First-principles data

V2AlF9 (space group P-3m1) by BEEF-vdW → largest atomic spin magnetic moment 1.869 μ_B
CaLaRh2 (space group P4/mmm) by LDA → near-Fermi-level density of states (DOS, window half-width ≈ 0.4 eV) 0.450 states/eV per atom
Ba2SrGa (space group P4/mmm) by r2SCAN+SOC → near-Fermi-level density of states (DOS, window half-width ≈ 0.4 eV) 0.961 states/eV per atom
Zr4PtCu (space group P4/mmm), Au(Pt), 1/4 substitution by r2SCAN → a 3.294 Å, lattice parameter c 10.97 Å, ⟨d⟩ from the doped site to its 8 NNs 2.920 Å, relative change in volume per atom 0.583 %